First-principles data

DFT (r2SCAN) predicts that BaAlF5 (space group P21/c) has a bulk modulus of 52 GPa.

DFT (r2SCAN) gives La2FeB10 (space group Pbam, orthorhombic) a bulk modulus of 183 GPa.